1. Ba3Cr2S6 in R-3c, neutral Ba interstitial, 44-atom cell: r2SCAN (remark: not the ground state) total magnetic moment per cell 26 Bohr magnetons, largest atomic spin magnetic moment 3.474 Bohr magnetons
2. Ag2 Al8 Cu2 Ni3 Pt1 in Fmm2: r2SCAN mass per unit volume 7.024 g/cm³, average nearest-neighbor distance ⟨dNN⟩ 2.509 angstrom, cell parameter a 7.605 angstrom, lattice parameter b 7.614 angstrom, lattice parameter c 15.18 angstrom, average distance between Pt and its 12 nearest neighbours 2.713 angstrom
3. BaSrAg2P2 in P-3m1: LAK calculated largest eigenvalue gap in the neighborhood of the Fermi level 0.527 eV, calculated energy separation between the highest filled and lowest empty states 0.527 eV
4. Ca2Pd4SnGe3 in C222: HSE06 density of states within about 0.4 eV of the Fermi energy 0.360 states/eV per atom
5. Ge6 Os7 Sc4 in Im-3m, neutral scandium vacancy defect, relative to the pure elements, supercell of 34 atoms: r2SCAN defect formation enthalpy ΔHf 4.4 eV
6. Mo3VTe8 in P-6m2, Sb substituting for Te (site 3 of 4), 1 in 24: r2SCAN+rVV10 (remark: doubtful: the moment doesn't fit the electron count, so bands are partly filled on this k-mesh) total magnetic moment per cell 2.878 Bohr magnetons, largest atomic spin magnetic moment 1.240 Bohr magnetons
7. Sc5Ru4In in P4/mmm, (110) surface, 9.1 Å film: mBEEF (remark: doubtful: it includes the strain energy of another functional's geometry) surface energy 1.8 J m-2
8. C2 P1 Sb1 Ti4 in P-6m2, neutral antimony on the phosphorus site, relative to the pure elements, supercell of 32 atoms: PBEsol defect formation enthalpy ΔHf 2.2 eV